With DD-RSH-CAM, we obtain for an In_{Zr} center in ZrSiO4 [I4_1/amd, no. 141] (remark: a lower state may be missing; a charge may not be stable; this method missed its lab check on levels) a zero-phonon line energy E_ZPL for capture of an electron by the defect with charge 0 of 6.40 eV, a Franck-Condon shift d_FC for capture of an electron by a center of charge 0 of 1.55 eV, an average phonon energy for electron capture in charge state 0 of 73 meV, a lower limit of the Huang-Rhys parameter for electron capture at q = 0 of 21.1, a configuration-coordinate crossing-point barrier for electron capture by the 0 charge state of 3.80 eV and a PL band maximum ħω_max for radiative capture of a CBM electron in charge state 0 of 4.85 eV.
Calculations on a La_{Si} center in alpha-Si3N4 (Wyckoff position 6c, coordinated by 4 N at an average distance of 1.74 Å) with DD-RSH-CAM (remark: the carriers may be the host's own; this method missed its lab check on levels) yield a zero-phonon line energy E_ZPL for capture of an electron by the defect with charge 0 of 4.17 eV, a Franck-Condon shift d_FC for capture of an electron by a center of charge 0 of 1.06 eV, an average phonon energy for electron capture in charge state 0 of 92 meV, a lower limit of the Huang-Rhys parameter for electron capture at q = 0 of 11.6, a configuration-coordinate crossing-point barrier for electron capture by the 0 charge state of 2.28 eV and a PL band maximum ħω_max for radiative capture of a CBM electron in charge state 0 of 3.11 eV.
Calculations on vanadium (V, which isn't a vacancy) on Si's site in α-quartz SiO2 [P3221] with r2SCAN with HSE06 band edges (remark: this method missed its lab check on levels) yield a zero-phonon line energy E_ZPL for capture of an electron by the defect with charge +1 of 4.46 eV, a Franck-Condon shift d_FC for capture of an electron by a center of charge +1 of 1.18 eV, an average phonon energy for electron capture in charge state +1 of 121 meV, a lower limit of the Huang-Rhys parameter for electron capture at q = +1 of 9.8, a configuration-coordinate crossing-point barrier for electron capture by the +1 charge state of 2.26 eV and a luminescence band width at room temperature for capture of an electron by the defect with charge +1 of 0.90 eV.
With DD-RSH-CAM, we obtain for a Se_{N} center in h-BN (remark: this method missed its lab check on levels) a zero-phonon energy for hole capture at a centre of charge 0 of 4.73 eV, a structural relaxation energy after a defect of charge 0 captures a hole of 0.65 eV, a mean phonon energy of the q → q + 1 hole-capture transition with q = 0 of 97 meV, a lower bound on the electron–phonon coupling strength (Huang–Rhys S) for hole capture at defect charge 0 of 6.7, a classical hole capture barrier (q = 0) of 6.38 eV and a luminescence peak if a centre of charge 0 captures a hole radiatively of 4.08 eV.
Calculations on Cl on Si's site in diamond cubic Si [Fd-3m] with DD-RSH-CAM yield a zero-phonon energy for hole capture at a centre of charge 0 of 0.81 eV.
With r2SCAN with HSE06 band edges, we obtain for interstitial Na in C [Fd-3m] (remark: the carriers may be the host's own; a lower state may be missing) a zero-phonon energy for hole capture at a centre of charge 0 of 3.81 eV, a structural relaxation energy after a defect of charge 0 captures a hole of 1.16 eV, a mean phonon energy of the q → q + 1 hole-capture transition with q = 0 of 61 meV, a lower bound on the electron–phonon coupling strength (Huang–Rhys S) for hole capture at defect charge 0 of 19.0, a classical hole capture barrier (q = 0) of 1.52 eV and a FWHM at room temperature of the luminescence from hole capture by a centre of charge 0 of 0.69 eV.
Calculations on a B_{Zr} center in baddeleyite (ZrO2) with DD-RSH-CAM (remark: this method missed its lab check on levels) yield a zero-phonon line energy E_ZPL for capture of an electron by the defect with charge 0 of 4.54 eV, a Franck-Condon shift d_FC for capture of an electron by a center of charge 0 of 1.50 eV, an average phonon energy for electron capture in charge state 0 of 61 meV, a lower limit of the Huang-Rhys parameter for electron capture at q = 0 of 24.5, a configuration-coordinate crossing-point barrier for electron capture by the 0 charge state of 1.55 eV and a PL band maximum ħω_max for radiative capture of a CBM electron in charge state 0 of 3.05 eV.
With DD-RSH-CAM, we obtain for a Fe_{i} center in ZnInGaO4 [R3m, no. 160] (remark: a lower state may be missing; the guest may have taken a host atom's site; this method missed its lab check on levels) a zero-phonon energy for hole capture at a centre of charge +2 of 3.41 eV, a structural relaxation energy after a defect of charge +2 captures a hole of 1.93 eV, a luminescence peak if a centre of charge +2 captures a hole radiatively of 1.49 eV and a FWHM at room temperature of the luminescence from hole capture by a centre of charge +2 of 0.83 eV.
With r2SCAN with HSE06 band edges + a polaron self-interaction correction, we obtain for an Y_{Ta} center in B-Ta2O5 (remark: a charge may not be stable) a zero-phonon line energy E_ZPL for capture of an electron by the defect with charge -1 of 3.56 eV, a Franck-Condon shift d_FC for capture of an electron by a center of charge -1 of 1.39 eV, an average phonon energy for electron capture in charge state -1 of 54 meV, a lower limit of the Huang-Rhys parameter for electron capture at q = -1 of 25.7, a configuration-coordinate crossing-point barrier for electron capture by the -1 charge state of 0.85 eV and a luminescence band width at room temperature for capture of an electron by the defect with charge -1 of 0.73 eV.
Calculations on interstitial H in GeAsSe [Pnna] with r2SCAN+rVV10 with HSE06 band edges (remark: a lower state may be missing) yield a zero-phonon energy for hole capture at a centre of charge -1 of 1.50 eV, a structural relaxation energy after a defect of charge -1 captures a hole of 0.53 eV and a FWHM at room temperature of the luminescence from hole capture by a centre of charge -1 of 0.40 eV.
Calculations on Ti on Al's site in GaAl7N8 [Cm] (an ordered alloy, on the 4b site with 4 N neighbours at a mean 1.89 Å) with DFT-HSE06 (remark: this method missed its lab check on levels) yield a zero-phonon energy for hole capture at a centre of charge 0 of 3.51 eV, a structural relaxation energy after a defect of charge 0 captures a hole of 0.79 eV, a mean phonon energy of the q → q + 1 hole-capture transition with q = 0 of 86 meV, a lower bound on the electron–phonon coupling strength (Huang–Rhys S) for hole capture at defect charge 0 of 9.1, a classical hole capture barrier (q = 0) of 2.35 eV and a luminescence peak if a centre of charge 0 captures a hole radiatively of 2.72 eV.
Calculations on a Na_{Al} center in ordered In0.125Al0.875N [Cm, no. 8] (atomically ordered alloy, substitution at the 2a Wyckoff site, 4 neighbouring N atoms, average site–N distance 1.91 Å) with DD-RSH-CAM yield a zero-phonon line energy E_ZPL for capture of an electron by the defect with charge -1 of 2.89 eV, a Franck-Condon shift d_FC for capture of an electron by a center of charge -1 of 0.65 eV, an average phonon energy for electron capture in charge state -1 of 73 meV, a lower limit of the Huang-Rhys parameter for electron capture at q = -1 of 9.0, a configuration-coordinate crossing-point barrier for electron capture by the -1 charge state of 1.91 eV and a PL band maximum ħω_max for radiative capture of a CBM electron in charge state -1 of 2.24 eV.
With DFT-HSE06, we obtain for Hf on C's site in 4H-SiC [P63mc] (on the 2b site with 4 Si neighbours at a mean 1.88 Å) a zero-phonon energy for hole capture at a centre of charge +1 of 1.91 eV, a structural relaxation energy after a defect of charge +1 captures a hole of 0.29 eV, a mean phonon energy of the q → q + 1 hole-capture transition with q = +1 of 81 meV, a lower bound on the electron–phonon coupling strength (Huang–Rhys S) for hole capture at defect charge +1 of 3.6, a classical hole capture barrier (q = +1) of 2.23 eV and a luminescence peak if a centre of charge +1 captures a hole radiatively of 1.62 eV.
With DFT-HSE06, we obtain for a Hf_{Y} center in rhombohedral YOF (remark: a charge may not be stable; this method missed its lab check on levels) a zero-phonon energy for hole capture at a centre of charge 0 of 5.86 eV, a structural relaxation energy after a defect of charge 0 captures a hole of 1.17 eV, a mean phonon energy of the q → q + 1 hole-capture transition with q = 0 of 59 meV, a lower bound on the electron–phonon coupling strength (Huang–Rhys S) for hole capture at defect charge 0 of 19.7, a classical hole capture barrier (q = 0) of 4.72 eV and a luminescence peak if a centre of charge 0 captures a hole radiatively of 4.69 eV.
With DFT-HSE06, we obtain for Sc on Ca's site in CaF2 [Fm-3m] (remark: this method missed its lab check on levels) a zero-phonon energy for hole capture at a centre of charge 0 of 7.59 eV, a structural relaxation energy after a defect of charge 0 captures a hole of 1.81 eV, a mean phonon energy of the q → q + 1 hole-capture transition with q = 0 of 49 meV, a lower bound on the electron–phonon coupling strength (Huang–Rhys S) for hole capture at defect charge 0 of 37.2, a classical hole capture barrier (q = 0) of 4.60 eV and a luminescence peak if a centre of charge 0 captures a hole radiatively of 5.77 eV.
Calculations on a Zr_{Y} center in YAG (Y3Al5O12) with DFT-HSE06 (remark: this method missed its lab check on levels) yield a zero-phonon energy for hole capture at a centre of charge 0 of 4.95 eV, a structural relaxation energy after a defect of charge 0 captures a hole of 0.99 eV, a mean phonon energy of the q → q + 1 hole-capture transition with q = 0 of 74 meV, a lower bound on the electron–phonon coupling strength (Huang–Rhys S) for hole capture at defect charge 0 of 13.3, a classical hole capture barrier (q = 0) of 3.97 eV and a luminescence peak if a centre of charge 0 captures a hole radiatively of 3.96 eV.
Calculations on Ti on Dy's site in Dy2O3 [Ia-3] (on the 8a site with 6 O neighbours at a mean 2.28 Å) with r2SCAN with HSE06 band edges (remark: this method missed its lab check on levels) yield a zero-phonon energy for hole capture at a centre of charge 0 of 3.95 eV, a structural relaxation energy after a defect of charge 0 captures a hole of 1.07 eV, a mean phonon energy of the q → q + 1 hole-capture transition with q = 0 of 61 meV, a lower bound on the electron–phonon coupling strength (Huang–Rhys S) for hole capture at defect charge 0 of 17.5, a classical hole capture barrier (q = 0) of 1.94 eV and a FWHM at room temperature of the luminescence from hole capture by a centre of charge 0 of 0.66 eV.
With DD-RSH-CAM, we obtain for a Ni_{Zn} center in ZnTe [F-43m, no. 216] (remark: this method missed its lab check on levels) a zero-phonon energy for hole capture at a centre of charge -1 of 2.21 eV, a structural relaxation energy after a defect of charge -1 captures a hole of 0.19 eV, a mean phonon energy of the q → q + 1 hole-capture transition with q = -1 of 19 meV, a lower bound on the electron–phonon coupling strength (Huang–Rhys S) for hole capture at defect charge -1 of 10.3, a classical hole capture barrier (q = -1) of 5.29 eV and a luminescence peak if a centre of charge -1 captures a hole radiatively of 2.02 eV.
With DFT-HSE06, we obtain for a Mo_{Ce} center in ceria (CeO2) [Fm-3m, no. 225] a zero-phonon energy for hole capture at a centre of charge +1 of 3.05 eV, a structural relaxation energy after a defect of charge +1 captures a hole of 0.88 eV, a mean phonon energy of the q → q + 1 hole-capture transition with q = +1 of 63 meV, a lower bound on the electron–phonon coupling strength (Huang–Rhys S) for hole capture at defect charge +1 of 14.0, a classical hole capture barrier (q = +1) of 1.34 eV and a luminescence peak if a centre of charge +1 captures a hole radiatively of 2.17 eV.
Calculations on a B_{O} center in sinoite (Si2ON2) with r2SCAN with HSE06 band edges yield a zero-phonon energy for hole capture at a centre of charge -1 of 3.69 eV, a structural relaxation energy after a defect of charge -1 captures a hole of 0.98 eV, a mean phonon energy of the q → q + 1 hole-capture transition with q = -1 of 75 meV, a lower bound on the electron–phonon coupling strength (Huang–Rhys S) for hole capture at defect charge -1 of 13.0, a classical hole capture barrier (q = -1) of 1.87 eV and a FWHM at room temperature of the luminescence from hole capture by a centre of charge -1 of 0.68 eV.
Calculations on Sb on Ti's site in tetragonal PbTiO3 [P4mm] with r2SCAN with HSE06 band edges (remark: this method missed its lab check on levels) yield a zero-phonon energy for hole capture at a centre of charge -1 of 2.08 eV, a structural relaxation energy after a defect of charge -1 captures a hole of 0.95 eV, a mean phonon energy of the q → q + 1 hole-capture transition with q = -1 of 69 meV, a lower bound on the electron–phonon coupling strength (Huang–Rhys S) for hole capture at defect charge -1 of 13.9, a classical hole capture barrier (q = -1) of 0.34 eV and a FWHM at room temperature of the luminescence from hole capture by a centre of charge -1 of 0.65 eV.
With r2SCAN with HSE06 band edges, we obtain for Br on O's site in anatase TiO2 [I41/amd] (remark: this method missed its lab check on levels) a zero-phonon energy for hole capture at a centre of charge +2 of 1.83 eV, a structural relaxation energy after a defect of charge +2 captures a hole of 1.56 eV, a mean phonon energy of the q → q + 1 hole-capture transition with q = +2 of 27 meV, a lower bound on the electron–phonon coupling strength (Huang–Rhys S) for hole capture at defect charge +2 of 58.6 and a classical hole capture barrier (q = +2) of 0.01 eV.
Calculations on a Fe_{i} center in wurtzite ZnO [P6_3mc, no. 186] with r2SCAN with HSE06 band edges (remark: a lower state may be missing; an unsure finite-size correction) yield a zero-phonon line energy E_ZPL for capture of an electron by the defect with charge +3 of 1.47 eV and a Franck-Condon shift d_FC for capture of an electron by a center of charge +3 of 0.96 eV.
Calculations on Ti on Al's site in YAl3N4 [Cm] (an ordered alloy, on the 2a site with 4 N neighbours at a mean 1.95 Å) with DD-RSH-CAM (remark: this method missed its lab check on levels) yield a zero-phonon energy for hole capture at a centre of charge 0 of 3.22 eV, a structural relaxation energy after a defect of charge 0 captures a hole of 0.93 eV, a mean phonon energy of the q → q + 1 hole-capture transition with q = 0 of 80 meV, a lower bound on the electron–phonon coupling strength (Huang–Rhys S) for hole capture at defect charge 0 of 11.6, a classical hole capture barrier (q = 0) of 1.41 eV and a luminescence peak if a centre of charge 0 captures a hole radiatively of 2.29 eV.
Calculations on a Ti_{Sc} center in cubic Sc2O3 [Ia-3, no. 206] (Wyckoff 8a site, 6-fold coordinated by O, mean neighbour distance 2.12 Å) with DD-RSH-CAM (remark: this method missed its lab check on levels) yield a zero-phonon energy for hole capture at a centre of charge 0 of 4.26 eV, a structural relaxation energy after a defect of charge 0 captures a hole of 1.33 eV, a mean phonon energy of the q → q + 1 hole-capture transition with q = 0 of 74 meV, a lower bound on the electron–phonon coupling strength (Huang–Rhys S) for hole capture at defect charge 0 of 18.0, a classical hole capture barrier (q = 0) of 1.62 eV and a luminescence peak if a centre of charge 0 captures a hole radiatively of 2.93 eV.
With DD-RSH-CAM, we obtain for a W_{i} center in zinc-blende GaAs [F-43m, no. 216] (remark: a lower state may be missing; this method missed its lab check on levels) a zero-phonon energy for hole capture at a centre of charge 0 of 0.91 eV, a structural relaxation energy after a defect of charge 0 captures a hole of 0.18 eV, a mean phonon energy of the q → q + 1 hole-capture transition with q = 0 of 24 meV, a lower bound on the electron–phonon coupling strength (Huang–Rhys S) for hole capture at defect charge 0 of 7.5, a classical hole capture barrier (q = 0) of 0.76 eV and a luminescence peak if a centre of charge 0 captures a hole radiatively of 0.73 eV.
With DD-RSH-CAM, we obtain for an Er_{Al} center in wurtzite AlN [P6_3mc, no. 186] a zero-phonon line energy E_ZPL for capture of an electron by the defect with charge +1 of 5.66 eV, a Franck-Condon shift d_FC for capture of an electron by a center of charge +1 of 0.81 eV, an average phonon energy for electron capture in charge state +1 of 73 meV, a lower limit of the Huang-Rhys parameter for electron capture at q = +1 of 11.1, a configuration-coordinate crossing-point barrier for electron capture by the +1 charge state of 7.23 eV and a PL band maximum ħω_max for radiative capture of a CBM electron in charge state +1 of 4.85 eV.
With r2SCAN with HSE06 band edges, we obtain for Pb on Hf's site in HfO2 [Pca21] a zero-phonon energy for hole capture at a centre of charge -1 of 3.09 eV, a structural relaxation energy after a defect of charge -1 captures a hole of 1.00 eV, a mean phonon energy of the q → q + 1 hole-capture transition with q = -1 of 62 meV, a lower bound on the electron–phonon coupling strength (Huang–Rhys S) for hole capture at defect charge -1 of 16.1, a classical hole capture barrier (q = -1) of 1.09 eV and a FWHM at room temperature of the luminescence from hole capture by a centre of charge -1 of 0.64 eV.
With DD-RSH-CAM, we obtain for a P_{i} center in ordered Ge0.25Si0.75 [P-4m2, no. 115] (alloy with an ordered atomic arrangement) (remark: a lower state may be missing; a charge may not be stable; this method missed its lab check on levels) a zero-phonon line energy E_ZPL for capture of an electron by the defect with charge +1 of 0.45 eV, a Franck-Condon shift d_FC for capture of an electron by a center of charge +1 of 0.12 eV, an average phonon energy for electron capture in charge state +1 of 26 meV, a configuration-coordinate crossing-point barrier for electron capture by the +1 charge state of 0.22 eV, a PL band maximum ħω_max for radiative capture of a CBM electron in charge state +1 of 0.33 eV and a luminescence band width at room temperature for capture of an electron by the defect with charge +1 of 0.20 eV.
Calculations on an Al_{W} center in WO3 [P2_1/c, no. 14] with DD-RSH-CAM (remark: a charge may not be stable) yield a zero-phonon line energy E_ZPL for capture of an electron by the defect with charge +2 of 1.98 eV, a Franck-Condon shift d_FC for capture of an electron by a center of charge +2 of 1.53 eV, an average phonon energy for electron capture in charge state +2 of 101 meV and a configuration-coordinate crossing-point barrier for electron capture by the +2 charge state of 0.03 eV.
Calculations on a Ta_{Ga} center in CuAu-ordered Ga0.5Al0.5As (alloy with an ordered atomic arrangement) with DD-RSH-CAM yield a zero-phonon line energy E_ZPL for capture of an electron by the defect with charge +1 of 1.21 eV, a Franck-Condon shift d_FC for capture of an electron by a center of charge +1 of 0.13 eV, an average phonon energy for electron capture in charge state +1 of 33 meV, a lower limit of the Huang-Rhys parameter for electron capture at q = +1 of 4.0, a configuration-coordinate crossing-point barrier for electron capture by the +1 charge state of 2.16 eV and a PL band maximum ħω_max for radiative capture of a CBM electron in charge state +1 of 1.07 eV.
With DD-RSH-CAM, we obtain for Sr on Ga's site in β-Ga2O3 [C2/m] (on the 4i site with 6 O neighbours at a mean 2.00 Å) (remark: a lower state may be missing; this method missed its lab check on levels) a zero-phonon line energy E_ZPL for capture of an electron by the defect with charge 0 of 3.66 eV, a Franck-Condon shift d_FC for capture of an electron by a center of charge 0 of 1.39 eV, an average phonon energy for electron capture in charge state 0 of 53 meV, a lower limit of the Huang-Rhys parameter for electron capture at q = 0 of 26.0, a configuration-coordinate crossing-point barrier for electron capture by the 0 charge state of 0.93 eV and a PL band maximum ħω_max for radiative capture of a CBM electron in charge state 0 of 2.27 eV.